DFT results

* monoclinic ScZrFeSiGe [No. 8]: HSE12s density of states within about 0.4 eV of the Fermi energy 0.452 states/eV per atom, ScZrFeGe2–ScZrFeSi2 mixing energy (C2/m endmembers as reference) 0.512 meV atom⁻¹
* trigonal Sr3TaGa2O9 [No. 164], neutral missing Ga atom (VGa), 30-atom simulation cell: r²SCAN+SOC density of states within about 0.4 eV of the Fermi energy 0.719 states/eV per atom
* orthorhombic ordered RuCl2.5I0.5 [No. 38], neutral missing Ru atom (VRu), 32-atom simulation cell: optB86b-vdW density of states within about 0.4 eV of the Fermi energy 0.853 states/eV per atom
* tetragonal ScPt6Zn [No. 123]: GGA-PBEsol density of states within about 0.4 eV of the Fermi energy 0.666 states/eV per atom
* orthorhombic Sr5Ga2Sb [No. 69], neutral missing Sr atom (VSr) (14-fold site), 32-atom simulation cell: optB86b-vdW density of states within about 0.4 eV of the Fermi energy 0.836 states/eV per atom
* TaNb3V2C3 [P3m1], neutral V vacancy (site 1 of 2), 36-atom cell: GAM density of states within about 0.4 eV of the Fermi energy 0.567 states/eV per atom
* AlB2-type MgB2 [P6/mmm]: LDA density of states within about 0.4 eV of the Fermi energy 0.217 states/eV per atom
* cubic TaNi4Cu [No. 216], neutral missing Cu atom (VCu), 24-atom simulation cell: OFR2 density of states within about 0.4 eV of the Fermi energy 0.730 states/eV per atom
* orthorhombic ordered In1.5Ga1.5S4 [No. 44], neutral missing In atom (VIn) (6-fold site), 28-atom simulation cell: r²SCAN+rVV10 density of states within about 0.4 eV of the Fermi energy 0.109 states/eV per atom
* orthorhombic FeB4 (iron tetraboride) [No. 58]: r²SCAN+SOC density of states within about 0.4 eV of the Fermi energy 0.334 states/eV per atom
* cubic Au7Bi [No. 225]: HSE density of states within about 0.4 eV of the Fermi energy 0.272 states/eV per atom
* orthorhombic Hf5In3 [No. 65]: HISS density of states within about 0.4 eV of the Fermi energy 0.569 states/eV per atom
* Cu3Au-type Pt3Sn, Be on the Pt site (BePt), doped with 4.17% beryllium: v2-sregTM density of states within about 0.4 eV of the Fermi energy 0.315 states/eV per atom
* monoclinic Zr2CoGa [No. 11]: GGA-PBEsol density of states within about 0.4 eV of the Fermi energy 0.860 states/eV per atom
* purple plague (AuAl2) [Fm-3m], Bi substituting for Al, 1 in 32: r²SCAN density of states within about 0.4 eV of the Fermi energy 0.303 states/eV per atom
* tetragonal HfRuPtSi2 [No. 119], neutral Hf on the Ru site (HfRu), 45-atom simulation cell: HSE density of states within about 0.4 eV of the Fermi energy 0.288 states/eV per atom
* Mg2MnPd3 [P-3m1], neutral Pd-on-Mn antisite, 36-atom cell: GGA-PBEsol (remark: not the ground state) density of states within about 0.4 eV of the Fermi energy 0.432 states/eV per atom, spin polarization ratio near the Fermi energy -20.26 %, total spin moment m_s of the cell 21.85 Bohr magnetons, largest on-site spin moment 3.938 Bohr magnetons
* tetragonal Ti6NiAg3Al2 [No. 107]: HSEsol density of states within about 0.4 eV of the Fermi energy 0.810 states/eV per atom
* trigonal Pt2Si (diplatinum silicide) [No. 157], Rh on the Pt site (RhPt) (11-fold site), 1/18 substitution: GGA-PBEsol density of states within about 0.4 eV of the Fermi energy 0.270 states/eV per atom
* tetragonal Mo3MnRu2 [No. 123]: HISS density of states within about 0.4 eV of the Fermi energy 0.565 states/eV per atom, spin polarization ratio near the Fermi energy 0.68 %, largest on-site spin moment 4.142 Bohr magnetons
* Ca2Ir4NiP3 [P-4m2], Cu substituting for Ir (site 3 of 3), 1 in 12: HSE density of states within about 0.4 eV of the Fermi energy 0.346 states/eV per atom
* hexagonal Ti6RuAlC4 [No. 187], neutral missing C atom (VC) (site 2 of 2), 48-atom simulation cell: r²SCAN+rVV10 density of states within about 0.4 eV of the Fermi energy 0.402 states/eV per atom
* Hf2VS3Se3 [P1], neutral Se vacancy (site 2 of 3), 36-atom cell: rVV10 density of states within about 0.4 eV of the Fermi energy 0.314 states/eV per atom, spin polarization ratio near the Fermi energy 79.21 %, total spin moment m_s of the cell 6 Bohr magnetons, largest on-site spin moment 1.574 Bohr magnetons
* A15 V3Al, As on the Al site (As_Al), doped with 25% arsenic: r²SCAN density of states within about 0.4 eV of the Fermi energy 1.184 states/eV per atom, spin polarization ratio near the Fermi energy -16.51 %, total spin moment m_s of the cell 5.069 Bohr magnetons, largest on-site spin moment 0.333 Bohr magnetons